Computed values

HSE06 (partly with r2SCAN force constants) + T-matrix and Boltzmann transport predicts that a Cu interstitial defect (Cu_i) in diamond-cubic Ge (charge +1, defect conc. 1E20 cm-3, w/o free-carrier scattering) (remark: the same calculation in r2SCAN missed its lab check on dopants that give free carriers; rough, as an atom is too loosely held to be harmonic; rough, as it relaxed to another structure than r2SCAN's; that move may be an artifact of one k-point) has a reduction in lattice thermal conductivity at room temperature of 43 % and an increase in inverse thermal conductivity at room temperature of 11 m K/kW. r2SCAN + T-matrix and Boltzmann transport gives a Ti atom occupying a Ga lattice site (Ti_Ga) in ZnInGaO4 (space group No. 160) (ordered approximant, 1e20 defects/cc, each with charge +1, excl. free-carrier scattering, directional avg.) (remark: this method missed its lab check on dopants that give free carriers; the defect's scattering is probably a little low; the real, disordered material conducts heat much less well; probably a little high, from the phonon mesh) a reduction in lattice thermal conductivity at room temperature of 2.8 % and an increase in inverse thermal conductivity at room temperature of 1.2 m K/kW. PBEsol (partly with r2SCAN force constants) + T-matrix and Boltzmann transport predicts that a Ni interstitial defect (Ni_i) in zinc blende GeSi (ordered model, charge q = 0, n_def = 1×10²⁰ cm⁻³) (remark: the same calculation in r2SCAN missed its lab check; the real, disordered material conducts heat much less well; rough, as an atom is too loosely held to be harmonic) has a reduction in lattice thermal conductivity at room temperature of 56 % and an increase in inverse thermal conductivity at room temperature of 12 m K/kW. r2SCAN + T-matrix and Boltzmann transport predicts that a N interstitial defect (N_i) in cubic BAs (charge +1, defect conc. 1E20 cm-3, w/o free-carrier scattering) (remark: this method missed its lab check on dopants that give free carriers; rough, as an atom is too loosely held to be harmonic) has a reduction in lattice thermal conductivity at room temperature of 90 % and an increase in inverse thermal conductivity at room temperature of 6.5 m K/kW. PBEsol (partly with r2SCAN force constants) + T-matrix and Boltzmann transport gives F on O's site in α-Al2O3 (space group R-3c) (charge -1, F relaxed off the site, like an interstitial beside a vacancy, no free-carrier scattering, 1e20 defects/cm³, averaged over directions) (remark: the same calculation in r2SCAN missed its lab check on dopants that give free carriers; the defect's scattering is probably a little low) a reduction in lattice thermal conductivity at room temperature of 33 % and an increase in inverse thermal conductivity at room temperature of 14 m K/kW. PBEsol (partly with r2SCAN force constants) + T-matrix and Boltzmann transport gives Hf on Ga's site in zinc-blende GaP (space group F-43m) (charge +1, no free-carrier scattering, 1e20 defects/cm³) (remark: the same calculation in r2SCAN missed its lab check on dopants that give free carriers; the defect's scattering is probably a little low; from a small supercell, whose images affect the defect strongly) a reduction in lattice thermal conductivity at room temperature of 71 % and an increase in inverse thermal conductivity at room temperature of 25 m K/kW. r2SCAN + T-matrix and Boltzmann transport predicts that Hf on Sn's site in rutile SnO2 (space group P42/mnm) (neutral, 1e20 defects/cm³, averaged over directions) (remark: this method missed its lab check) has a reduction in lattice thermal conductivity at room temperature of 18 % and an increase in inverse thermal conductivity at room temperature of 4.8 m K/kW. PBEsol (partly with r2SCAN force constants) + T-matrix and Boltzmann transport predicts that a Rh atom occupying a C lattice site (Rh_C) in zinc blende SiC (charge +1, defect conc. 1E20 cm-3, w/o free-carrier scattering) (remark: the same calculation in r2SCAN missed its lab check on dopants that give free carriers; the defect's scattering is probably a little low; may not be converged in the phonon mesh; from a small supercell, whose images affect the defect strongly) has a reduction in lattice thermal conductivity at room temperature of 60 % and an increase in inverse thermal conductivity at room temperature of 3.2 m K/kW.